Q: What does hybrid DFT (HSE06) give for an As_In center in wurtzite AsIn in P6_3mc, No. 186 (remark: further charges may be stable)?
A: The (2+/+) charge transition level above the VBM is 0.26 eV and the (2+/+) charge transition level below the CBM is 0.21 eV.

Q: What does r²SCAN with HSE06 band edges give for a Nb_Ti center in Mg2O4Ti in P4_122, No. 91?
A: The (+/0) charge transition level above the VBM is 4.43 eV and the donor ionization energy (+/0) is 0.81 eV.

Task: estimate the hybrid DFT (HSE06) result for interstitial Zn in alpha-BaZn2As2 in Pnma (remark: further charges may be stable).
Answer: (2+/+) charge transition level above the VBM 0.52 eV and (2+/+) charge transition level below the CBM 0.25 eV

Q: What does r²SCAN with HSE06 band edges give for a vanadium substitutional on Th in K3NaO6Th2 in C2/c, No. 15 (site multiplicity 4, Wyckoff letter e, coordinates 0 0.25 0.25)?
A: The (+/0) charge transition level above the VBM is 2.67 eV, the donor ionization energy (+/0) is 2.59 eV, the acceptor ionization energy (0/−) is 3.58 eV, the (0/−) charge transition level below the CBM is 1.68 eV, the (−/2−) charge transition level above the VBM is 4.50 eV and the (−/2−) charge transition level below the CBM is 0.77 eV.

Task: estimate the hybrid DFT (HSE06) result for a N_Te center in B1 PbTe.
Answer: (2+/−) charge transition level above the VBM 0.15 eV and (2+/−) charge transition level below the CBM 1.00 eV

Task: estimate the r²SCAN with HSE06 band edges result for a Se_i center in Be2SSe in I-42d, No. 122.
Answer: (2+/+) charge transition level above the VBM 0.40 eV, (+/0) charge transition level above the VBM 0.59 eV, (0/2−) charge transition level above the VBM 3.47 eV and (0/2−) charge transition level below the CBM 0.22 eV

Task: estimate the r²SCAN with HSE06 band edges result for a Co_Ca center in BaCa2O9Si3 in P-1, No. 2 (atomic position 2i: 0.27, 0.22, 0.49).
Answer: (2+/+) charge transition level above the VBM 0.18 eV

Q: What does hybrid DFT (HSE06) give for a H_i center in CaMgSi in Pnma, No. 62 (remark: further charges may be stable)?
A: The (+/−) charge transition level above the VBM is 0.03 eV and the (+/−) charge transition level below the CBM is 0.27 eV.

Q: What does DD-RSH-CAM give for a v_Sb center in Al2AsSb in P-4m2, No. 115 (remark: further charges may be stable)?
A: The (+/−) charge transition level above the VBM is 0.58 eV and the (+/−) charge transition level below the CBM is 0.85 eV.

Q: What does PBE0 give for the (Nb_Hf–O_i) defect complex in m-HfO2?
A: The (−/2−) charge transition level above the VBM is 4.63 eV.

Q: What does r²SCAN with HSE06 band edges give for a Fe_Y center in BiO3Y in Pnma, No. 62 (remark: further charges may be stable)?
A: The (+/0) charge transition level above the VBM is 0.67 eV.

Q: What does DD-RSH-CAM give for a v_O center in anti-Ruddlesden-Popper Ca4OSb2 in I4/mmm, No. 139 (remark: further charges may be stable)?
A: The (2+/+) charge transition level above the VBM is 0.06 eV, the (2+/+) charge transition level below the CBM is 1.67 eV, the (+/0) charge transition level above the VBM is 1.10 eV and the donor ionization energy (+/0) is 0.63 eV.

Task: estimate the hybrid DFT (HSE06) result for a v_La center in BiLaPd in F-43m, No. 216.
Answer: acceptor ionization energy (0/−) 0.00 eV, (0/−) charge transition level below the CBM 0.48 eV, (−/2−) charge transition level above the VBM 0.04 eV, (−/2−) charge transition level below the CBM 0.44 eV, (2−/3−) charge transition level above the VBM 0.08 eV and (2−/3−) charge transition level below the CBM 0.40 eV

Task: estimate the DD-RSH-CAM result for Sb on Al's site in In2AlSb3 in I-4m2.
Answer: (2+/+) charge transition level above the VBM 0.25 eV, (2+/+) charge transition level below the CBM 0.78 eV, (+/0) charge transition level above the VBM 0.60 eV and donor ionization energy (+/0) 0.43 eV

Task: estimate the hybrid DFT (HSE06) result for a terbium-on-copper antisite in Tb$_{3}$Cu$_{3}$Sb$_{4}$ in I$\bar{4}$3d (remark: further charges may be stable; 4f levels left out).
Answer: (2+/+) charge transition level above the VBM 0.46 eV and (2+/+) charge transition level below the CBM 0.12 eV

Task: estimate the hybrid DFT (HSE06) result for a Pb_Tl center in LuTe2Tl in R-3m, No. 166 (remark: further charges may be stable).
Answer: (+/0) charge transition level above the VBM 0.74 eV and donor ionization energy (+/0) 0.22 eV